Within DFT (r2SCAN), MgMn6Ga2Sn4 (Amm2) is found to have a calculated VBM–CBM gap of 0.00 eV.

ordered TlTe0.5S1.5 (Pnma) was studied in r²SCAN+rVV10, where its crystal density equals 6.44 g/cc, its E_hull (compound itself excluded from the hull) equals -34 meV per atom and its cohesive energy Ec equals 3.02 eV/atom.